DFT results

- Sr4Au3Sn (Pmm2): r2SCAN meta-GGA ω$_{p}$ 3.14 eV, r.m.s. Fermi speed 4.16 ×10⁵ m/s, ρ$_{0λ}$ product 24.1 ×10⁻¹⁶ Ω m², minimum plasma energy ħω_p 2.24 eV, largest intraband plasma frequency 3.90 eV, ρ$_{0λ}$ along the best axis 16.1 ×10⁻¹⁶ Ω m²